DFT results

Within PBE, a Li_Zn center in ZnCd₂Te₃ [P3m1] (on 1 of 4 sublattice sites) is found to have a calculated widest gap near the Fermi level of 0.860 eV and a calculated gap between filled and empty levels of 0.000 eV.
Cs6ZnSe4 [P63mc] was studied in PBEsol (remark: doubtful: it includes the strain energy of another functional's geometry), where its energy of formation equals -1.24 eV/atom.
Within PBE, the (101̄0) face of K₂TiF₆ (potassium hexafluorotitanate(IV)) [P3̄m1] (film thickness 15.1 Å) is found to have a calculated band gap of 4.78 eV.
Within HSE03, ordered Zn₀.₈₇₅Cd₀.₁₂₅S₀.₂₅Se₀.₂₅Te₀.₅ [Pm] (remark: doubtful: it includes the strain energy of another functional's geometry) is found to have an energy of mixing from Cd4SSeTe2 and Zn4SSeTe2 in the R3m structure of 7.202 meV/atom.